Calculated properties

an isolated pair of neutral Lu and Os atoms, lowest electronic state found, classical scattering by the repulsive part of the potential, Os striking Lu at rest, by laboratory energy by scalar-relativistic r2SCAN (remark: not checked against measurements) → nuclear stopping cross section at 209 eV 513 eV Å², nuclear stopping cross section at 626 eV 1060 eV Å², nuclear stopping cross section at 2087 eV 2190 eV Å², nuclear stopping cross section at 6262 eV 3920 eV Å²
aluminum-doped 4H-SiC (P6_3mc) containing 1.3×10²¹ cm⁻³ of substitutional Al_C (2.78% of that sublattice), periodic neutral impurity centers of 3m symmetry, pseudo-cubic site with a first shell of 4 Si, pristine r2SCAN lattice vectors, non-SOC calculation by LAK on r2SCAN geometries (remark: not checked against measurements; another form is close in energy, and other methods may prefer it; one dopant per cell can't show mixed charge states) → number of free charge carriers in the host bands per impurity atom 0.00
polar orthorhombic HfO2 doped with 6.25% Si (cation-site basis), dopant-ordered by filling adjacent cation planes perpendicular to the Pca2_1 c axis in turn, homogeneous switching, Pca2_1 → Pbcm → Pca2_1 with O crossing the cation planes, stress-free Hf30Si2O64 cell by r2SCAN+rVV10 (remark: this method missed its lab check; real films switch at far lower fields) → forward intrinsic coercive field (maximum-slope estimate from the switching path) 27.3 MV/cm, intrinsic coercive field from the maximum slope of the switching path, backward 26.9 MV/cm
Ga2O3(010) (β phase, bare surface), reaction Ga* + CH3OH(g) → Ga(OCH3)* + H* (on O) at a top Ga atom (originally bonded to 3 O), simulation cell with a 1.37 nm² cross-section parallel to the surface by HSE06-D3(BJ)//r2SCAN+rVV10 (remark: not checked against measurements; the surface is metastable, as it has a lower form) → reaction energy of ligand uptake -2.82 eV
gas-phase reaction Se(SMe)2 → Se(SMe) + SMe by a collision-limit estimate on r2SCAN-D4//PBE0-D3(BJ) (remark: not checked against measurements) → upper bound on log10(k∞/s⁻¹) at 200 °C -3.1, upper bound on log10(k∞/s⁻¹) at 300 °C 0.7, upper bound on log10(k∞/s⁻¹) at 400 °C 3.4
amorphous In-Zn oxide (In:Zn = 1:5), O atom (bonded to 5 Zn at 1.98 to 2.38 Å), defect-free, quenched sample 1 by HSE06 on r2SCAN geometries (remark: such values missed their lab check; a learned potential made the glass) → oxygen-17 quadrupolar coupling C_Q -1.99 MHz
amorphous organosilica (SiCOH) with a quarter of its siloxane linkages replaced by Si-CH2-Si (represented by Si32C16O48H32), one Ne atom, at the bottleneck of one simulation cell, within a ring of 7 Si and 7 O, centered 2.46 Å from the nearest atom of the unperturbed glass, shortest contact Ne···O 2.57 Å by transition-state theory on r2SCAN+rVV10 (remark: not checked against measurements; the glass is a bond-switching model; uncertain by an order of magnitude or more; a real film may be far more permeable) → common logarithm of that cell's permeation coefficient in mol/(m s Pa) for a dilute gas at 25 °C -15.2, common logarithm of that cell's permeation coefficient in mol/(m s Pa) for a dilute gas at 200 °C -14.6, common logarithm of that cell's permeation coefficient in mol/(m s Pa) for a dilute gas at 400 °C -14.3
rutile TiO2, (111) film strained 50% of the way to the lattice of SnO2, space group Cc, the ideal rutile cell's axes a ≤ b, single domain at 0 K and fixed strain by r2SCAN+rVV10 with PBEsol's Born charges and ε∞ (remark: this method missed its lab check; the cell is polar, so this may be a frozen ferroelectric's response; undoped rutile TiO2 comes out much too soft) → mean zero-frequency dielectric permittivity ε(0) 228, static relative permittivity along the film normal 268, static relative permittivity along the a axis 154, b-axis static dielectric constant 154, static dielectric constant along c 374
Si(001)-(2×1):Cl, reaction SiCl2(g) + Cl* → SiCl3* (insertion in a surface bond) at a surface Si atom, cell cross-section 2.36 nm² parallel to the surface by ωB97M-V//r2SCAN+rVV10 with a CCSD(T) cluster correction (remark: not checked against measurements) → barrier height referenced to the adsorbed state 0.54 eV, transition-state energy relative to the separated reactants 0.25 eV, activation energy for the back reaction 1.88 eV, overall energy barrier (largest rise from any state to a later one) 0.54 eV
gaseous CH2Ph, name: benzyl radical by r2SCAN-D4//ωB97X-D3(BJ) (remark: not checked against measurements) → vertical ionization potential 7.36 eV, VEA 0.68 eV, anion vertical electron detachment energy (VEDE) 0.81 eV
L12 TaIr3 by LAK (remark: not checked against measurements) → SF, summed over both spins 21.0 Å⁻², Fermi velocity averaged over the Fermi surface 8.19 ×10⁵ m/s, density of states at the Fermi level 0.252 states/(eV atom)
a-SiO2 in the dried state (surface concentration of free OH: 1.4/nm²) with Si sites that are strained and exposed, reaction O-H* + GeCl4 → O-GeCl3* + HCl, supercell area 1.45 nm², p_gas = 10 Pa by transition-state theory on optB88-vdW//r2SCAN+rVV10 (remark: not checked against measurements; one patch of a glass that a learned potential made; the slab has a lower form) → Arrhenius activation energy for desorption of the gaseous product at 250 °C 0.24 eV, log10(k_des/s⁻¹) of the gaseous product at 250 °C 12.1